{"formula": "trigonal TlGeSbBr6", "sg": "P312", "case": "(11-20)-oriented surface, film 7.1 angstroms in thickness", "xc": "DFT-HSE06", "mean nearest-neighbor separation [Å]": 2.641, "film thickness measured between the outermost atomic centers [Å]": 6.234, "minimum atomic pair distance r_min [Å]": 2.467}
{"formula": "tetragonal Zr4ScN5", "sg": "I4/m", "case": "(110)-oriented surface, film 10.1 angstroms in thickness", "xc": "DFT-r2SCAN", "mean nearest-neighbor separation [Å]": 2.179, "film thickness measured between the outermost atomic centers [Å]": 9.100, "minimum atomic pair distance r_min [Å]": 2.071}
{"formula": "rhombohedral ordered Cd0.6Hg0.4S0.4Te0.6", "sg": "R3m", "case": "(11-20)-oriented surface, film 8.8 angstroms in thickness", "xc": "DFT-r2SCAN", "mean nearest-neighbor separation [Å]": 2.634, "film thickness measured between the outermost atomic centers [Å]": 7.593, "minimum atomic pair distance r_min [Å]": 2.479}
{"formula": "tetragonal RbCl2", "sg": "I4/mmm", "case": "(100)-oriented surface, film 9.0 angstroms in thickness", "xc": "DFT-HSE06", "mean nearest-neighbor separation [Å]": 2.675, "film thickness measured between the outermost atomic centers [Å]": 6.902, "minimum atomic pair distance r_min [Å]": 2.047}
{"formula": "orthorhombic CuMg2", "sg": "Fddd", "case": "(010)-oriented surface, film 8.9 angstroms in thickness", "xc": "DFT-r2SCAN", "mean nearest-neighbor separation [Å]": 2.592, "film thickness measured between the outermost atomic centers [Å]": 8.175, "minimum atomic pair distance r_min [Å]": 2.491}
{"formula": "hexagonal Mg3Ca", "sg": "P63/mmc", "case": "(10-11)-oriented surface, film 15.7 angstroms in thickness", "xc": "DFT-r2SCAN", "mean nearest-neighbor separation [Å]": 3.191, "film thickness measured between the outermost atomic centers [Å]": 14.90, "minimum atomic pair distance r_min [Å]": 3.050}
{"formula": "Fe3Ge", "sg": "Pm-3m", "case": "(311) surface, 6.5 Å film", "xc": "DFT-PBEsol", "mean nearest-neighbor separation [Å]": 2.428, "film thickness measured between the outermost atomic centers [Å]": 5.388, "minimum atomic pair distance r_min [Å]": 2.405}
{"formula": "rock-salt GaTe", "sg": "Fm-3m", "case": "(001) surface, 17.4 Å film", "xc": "DFT-r2SCAN", "mean nearest-neighbor separation [Å]": 2.804, "film thickness measured between the outermost atomic centers [Å]": 16.00, "minimum atomic pair distance r_min [Å]": 2.771}
{"formula": "rhombohedral ordered BaSe0.5Te0.5", "sg": "R-3m", "case": "(11-20)-oriented surface, film 4.8 angstroms in thickness", "xc": "DFT-HSE06", "mean nearest-neighbor separation [Å]": 3.127, "film thickness measured between the outermost atomic centers [Å]": 2.686, "minimum atomic pair distance r_min [Å]": 3.062}
{"formula": "monoclinic Pb2HgBr4", "sg": "C2/m", "case": "(001)-oriented surface, film 14.4 angstroms in thickness", "xc": "DFT-r2SCAN", "mean nearest-neighbor separation [Å]": 2.978, "film thickness measured between the outermost atomic centers [Å]": 13.64, "minimum atomic pair distance r_min [Å]": 2.923}
{"formula": "tetragonal CoTi4Ge3", "sg": "I4/mcm", "case": "(101)-oriented surface, film 11.0 angstroms in thickness", "xc": "DFT-r2SCAN", "mean nearest-neighbor separation [Å]": 2.495, "film thickness measured between the outermost atomic centers [Å]": 9.752, "minimum atomic pair distance r_min [Å]": 2.317}
{"formula": "tetragonal PtTa8", "sg": "I4/mmm", "case": "(100)-oriented surface, film 19.2 angstroms in thickness", "xc": "DFT-r2SCAN", "mean nearest-neighbor separation [Å]": 2.801, "film thickness measured between the outermost atomic centers [Å]": 17.51, "minimum atomic pair distance r_min [Å]": 2.743}
{"formula": "monoclinic ZnCaAs", "sg": "C2/m", "case": "(010)-oriented surface, film 4.2 angstroms in thickness", "xc": "DFT-HSE06", "mean nearest-neighbor separation [Å]": 2.628, "film thickness measured between the outermost atomic centers [Å]": 2.120, "minimum atomic pair distance r_min [Å]": 2.476}
{"formula": "trigonal CuMgS2", "sg": "P3m1", "case": "(11-20)-oriented surface, film 3.8 angstroms in thickness", "xc": "DFT-r2SCAN", "mean nearest-neighbor separation [Å]": 2.393, "film thickness measured between the outermost atomic centers [Å]": 1.629, "minimum atomic pair distance r_min [Å]": 2.353}
{"formula": "millerite (NiS)", "sg": "R3m", "case": "(11-20)-oriented surface, film 18.8 angstroms in thickness", "xc": "DFT-r2SCAN", "mean nearest-neighbor separation [Å]": 2.217, "film thickness measured between the outermost atomic centers [Å]": 17.70, "minimum atomic pair distance r_min [Å]": 2.167}
{"formula": "orthorhombic Al2Ti", "sg": "Pmmn", "case": "(010)-oriented surface, film 5.6 angstroms in thickness", "xc": "DFT-r2SCAN", "mean nearest-neighbor separation [Å]": 2.747, "film thickness measured between the outermost atomic centers [Å]": 3.849, "minimum atomic pair distance r_min [Å]": 2.740}